Computed values

CaRhGe2 (Cmcm, No. 63) / r2SCAN meta-GGA / resistivity times mean free path along worst axis: 24.6 ×10⁻¹⁶ Ω m²
ScPt2Au (P4/mmm) / r2SCAN meta-GGA / mean Bader charge (Sc): 1.74 e / mean Bader charge (Pt): -0.65 e / mean Bader charge (Au): -0.44 e
Hf2O (Pnnm, No. 58) / r2SCAN meta-GGA / states at Fermi level with spin-orbit coupling: 0.24 per eV per atom / cohesive energy with spin-orbit coupling: 6.84 eV/atom
SrCaCuO2Br2 (I4mm) / r²SCAN+U+rVV10 / volume: 18.8 Å³ per atom